At the HSE level, Ce3Pa2PuN6 (C2/m) shows a computed band gap of 0.00 eV. According to HSE, strontium ye'elimite (Sr4Al6O12(SO4)) (#217) has a computed band gap of 5.71 eV. According to r²SCAN, CaNiSb (calcium nickel antimonide) (#62) has a computed band gap of 0.00 eV. At the HSE level, C22H24N4O4Zn (#2) shows a computed band gap of 2.87 eV. According to HSE, C10H10ClNO3 (#4) has a computed band gap of 4.54 eV. At the HSE level, Tl2CuPSe4 (#82) shows a computed band gap of 1.50 eV. According to HSE, BaGa2UBr8 (barium gallium uranium bromide) (#10) has a computed band gap of 2.26 eV. At the r²SCAN+rVV10 level, C13H10CdFNO5 (#2) shows a computed band gap of 3.49 eV. At the HSE level, NaLa6FeI12 (R-3) shows a computed band gap of 1.65 eV. At the HSE level, RbNa2CeCl6 (rubidium sodium cerium chloride) (#146) shows a computed band gap of 4.87 eV. At the HSE level, RbCdCo2Br8 (rubidium cadmium cobalt bromide) (#148) shows a computed band gap of 0.17 eV. At the HSE level, Tl3Nd3NpS8 (thallium neodymium neptunium sulfide) (#166) (remark: 4f levels left out) shows a computed band gap of 1.80 eV. According to HSE, CsTiSn2Cl8 (cesium titanium tin chloride) (#2) has a computed band gap of 2.87 eV. At the HSE level, rock salt LiCl shows a computed band gap of 7.78 eV. As measured, LiCl (Fm-3m) has a band gap of 9.4 eV (rock salt, mostly low-temperature values). According to r²SCAN+rVV10, AgNpBr6 (silver neptunium bromide) (#12) has a computed band gap of 0.24 eV. According to HSE, ScAsS (#129) has a computed band gap of 0.00 eV.